{"formula": "Ag2Sn", "sg": "C2/c", "xc": "GGA-PBEsol", "average Sn-site bond length (12 nearest neighbors) [Å]": 3.007}